Calculations on IrCo6Ni5 in Cmmm with PBEsol+DMFT yield a maximum dynamically screened moment of a d shell in the paramagnetic state of 1.060 μ_B, a max. instantaneous d moment of 1.697 μ_B and a quasiparticle mass enhancement factor m*/mb of 2.557.